Simulation summary

Cd₃Mg₃SSe₅ in #8, Bi_Mg center (site 2 of 3), 1 out of 9 by hybrid DFT (HSE06) (remark: doubtful: it includes the strain energy of another functional's geometry) -> substitution energy 3.78 eV
Pd₃V₄Ti₂ in #42 by DFT-PBEsol -> atomic volume 14.3 A^3/atom
ULi₄O₅ in #87, (1 1 0) face, film thickness 9.5 Å by DFT-PBEsol -> electron affinity 3.27 eV
calcium metavanadate (CaV₂O₆) in #12, Re_V center, 25% Re substitution by DFT (r2SCAN) -> lattice constant a 10.29 Å, cell parameter along the b axis 3.718 Å, c-axis lattice parameter 7.097 Å, mean dopant–neighbour distance over the 5 closest atoms 1.859 Å, relative change in volume per atom 3.255 %
Sn₆S₂SeTe₃ in #12 by DFT (r2SCAN) -> shortest interatomic contact 2.938 Å
VTiO₄ in #26, Va_V[0] center, 24-atom host supercell by DFT (LDA) -> total magnetic moment per cell 1 μ_B, largest local spin magnetic moment μ_spin 0.765 μ_B
SrBa₂Ge₆ in #71, (1 0 0) face, film thickness 4.7 Å by hybrid DFT (HSE06) -> theoretical direct band gap 0.954 eV
TiHf₃O₈ in #6 by PBE0 -> theoretical largest Eg near the Fermi energy 4.740 eV, theoretical HOMO-LUMO energy gap ΔEHL 4.740 eV
A-lanthana, Se_O center (6-fold site), 1 out of 18 by DFT (r2SCAN) -> substitution energy 2.75 eV
LaCa₂SbO₆ in #14, (0 0 1) face, film thickness 16.5 Å by r²SCAN+D4 (remark: doubtful: the cells may differ in a second way, such as a distortion that only some of them made, so their differences needn't come from the stated change) -> electron affinity 0.98 eV
Ga₅PSb₄ in #44, (1 0 0) face, film thickness 6.3 Å by PET-MAD-S 1.6 (machine-learned potential) -> surface energy γ 0.60 J m⁻²
RhZnYGe₂ in #119, Vac_Rh[0] center, 25-atom supercell, elemental reference states by DFT-PBEsol -> energy of formation 1.46 eV
TaMo2CrN2 in P4mm, neutral N vacancy (next to 4 Cr, 1 Mo and 1 Ta), 24-atom cell by DFT (r2SCAN) (remark: doubtful) -> mean density of states in a window of roughly ±0.4 eV centred on EF 0.414 states/eV per atom, spin polarization around the Fermi energy 29.54 %, total magnetic moment per cell 8.43 μ_B, largest local spin magnetic moment μ_spin 2.484 μ_B
Au₂ZrHf in #99, Vac_Au[0] center (next to 8 Au, 4 Hf and 2 Zr), 32-atom supercell, elemental reference states by MACE-MPA-0 (machine-learned potential) -> energy of formation 1.72 eV
PdCo₅ in #164 by DFT (r2SCAN) -> mean density of states in a window of roughly ±0.2 eV centred on EF 0.766 states/eV per atom, spin polarization around the Fermi energy -63.69 %, largest local spin magnetic moment μ_spin 2.008 μ_B
B2CS in I-42d by hybrid DFT (HSE06) -> electron effective mass 0.35 m_0
Sn₂Ag₂La in #139, Sn_Ag[0] center, 25-atom host supercell by HISS -> mean density of states in a window of roughly ±0.4 eV centred on EF 0.277 states/eV per atom
RuSn2 in I4/mcm, Ca substituting for Sn, 1 in 16 by WC -> mean density of states in a window of roughly ±0.4 eV centred on EF 0.662 states/eV per atom
cubic antiperovskite SnBa₃O by AM05 -> incompressibility 40 GPa
dinickel silicide (Ni₂Si) in #59, (0 1 0) face, film thickness 7.5 Å by rev-vdW-DF2 -> mean density of states in a window of roughly ±0.2 eV centred on EF 0.643 states/eV per atom
SnLa₂BaO₆ in #14, Pb_Sn center, 1 out of 4 by hybrid DFT (HSE06) -> theoretical largest Eg near the Fermi energy 4.224 eV, theoretical HOMO-LUMO energy gap ΔEHL 4.224 eV
B2 CoGa in Pm-3m by optB88-vdW -> mean density of states in a window of roughly ±0.4 eV centred on EF 0.626 states/eV per atom
Y3Rh2 in R-3, neutral N interstitial, 30-atom cell by DFT-PBEsol -> mean density of states in a window of roughly ±0.4 eV centred on EF 0.618 states/eV per atom
molybdenum(VI) oxide (MoO₃) in #129 by DFT-PBEsol (remark: doubtful: two programs disagree under PBEsol) -> elastic tensor component C33 111.8 GPa, ν_VRH 0.238, aggregate compressional wave velocity VP 7.231 km s⁻¹
PtSc₆Se₂ in #189, Seᵢ[0] center, 27-atom supercell, elemental reference states by r²SCAN+SOC (remark: doubtful: it includes the strain energy of another functional's geometry) -> energy of formation -0.15 eV
In₂ZnTi in #123, Ga_Zn center, 1 out of 8 by DFT (r2SCAN) -> substitution energy 0.18 eV
titanium disulfide (TiS₂), free-standing 2D crystal by DFT (r2SCAN) -> theoretical largest Eg near the Fermi energy 0.347 eV, theoretical HOMO-LUMO energy gap ΔEHL 0.347 eV
Hf5S8Se2 in P3m1, N substituting for S (site 6 of 8), 1 in 24 by r²SCAN+D3(BJ) -> lattice constant a 3.631 Å, c-axis lattice parameter 29.83 Å, mean dopant–neighbour distance over the 3 closest atoms 2.039 Å, relative change in volume per atom -0.901 %
Sc6RuCo in I4/mmm, (100) surface, 4.4 Å film by hybrid DFT (HSE06) (remark: doubtful: it includes the strain energy of another functional's geometry) -> surface energy γ 1.37 J m⁻²
Zn₂HgS₃ in #160, (112̄0) face, film thickness 3.9 Å by HSEsol -> theoretical direct band gap 3.262 eV
VBaAsO₆ in #149, (112̄0) face, film thickness 7.5 Å by hybrid DFT (HSE06) -> nearest-neighbor distance averaged over all atoms 1.833 Å, distance between the top and bottom atomic planes of the slab 7.226 Å, shortest interatomic contact 1.604 Å
CoCaLiH₆ in #216 by hybrid DFT (HSE06) -> theoretical E_gap 4.49 eV